Computed values

Compound & Symmetry & System & Functional & Remark & Result \\
\hline
Hf4Mo & R-3m & - & SCAN+rVV10 & - & density of states within about 0.2 eV of the Fermi energy 0.779 states/eV per atom \\
CuCo2Ni2 & C2/m & - & HSEsol & doubtful: the cell isn't fully relaxed & calculated bandgap energy 0.00 eV \\
ordered Zn$_{0.5}$Cd$_{0.5}$At$_{2}$ & P222$_{1}$, #17 & - & HSE06 & - & maximum distance from Cd to its first-shell neighbors 2.904 angstrom \\
NiAs-type BaO & P6$_{3}$/mmc, #194 & +2.4% uniaxial strain along [1-100], other dimensions held & SG4 & - & total energy per atom referenced to zero strain 3.476 meV per atom; uniaxial tensile stress (negative in compression) 2.555 GPa \\
AsCa$_{2}$Rh$_{3}$ & R$\bar{3}$m, #166 & +1% biaxial strain in the (0001) plane, other dimensions held & HSE06 & - & lowest zone-centre optic mode frequency (negative when imaginary) 95.10 cm⁻¹ \\
CdO$_{2}$S$_{2}$Zn$_{3}$ & C2, #5 & +3% biaxial strain in the (001) plane, other dimensions held & HSE03 & - & calculated bandgap energy 1.72 eV \\
HfS$_{3}$TeZr & P3m1, #156 & -1% biaxial strain in the (0001) plane & HSE06 & - & calculated bandgap energy 0.00 eV \\
Al$_{5}$CoTa & P4/mmm, #123 & - & HSE06 & - & lowest zone-centre optic mode frequency (negative when imaginary) 141.6 cm⁻¹ \\
CaLaPb$_{6}$ & Fm$\bar{3}$m, #225 & - & r2SCAN-L & doubtful: it includes the strain energy of another functional's geometry & formation enthalpy -0.41 eV per atom \\
MgNbNiRu & F$\bar{4}$3m, #216 & - & SevenNet-l3i5 (machine-learned potential) & - & lowest zone-centre optic mode frequency (negative when imaginary) 111.6 cm⁻¹ \\
Al$_{4}$CoCuTi$_{4}$ & Amm2, #38 & - & PBEsol & - & formation enthalpy -0.39 eV per atom \\
ZrTa3B4 & Pmm2 & - & HSE06 & - & calculated bandgap energy 0.00 eV \\